Computed values

* P3_121 Te(10-10)/R-3m Ba3V2O8(01-15) stack: r2SCAN+rVV10 work of separation 0.341 J/m², shortest distance across 2.84 Å, interface dipole 0.0285 eV
* P63mc PbI2(0001) [4H polytype] on F-43m InSb(111)A: r2SCAN+rVV10 work of separation 0.251 J/m², shortest distance across 3.47 Å, interface dipole -0.186 eV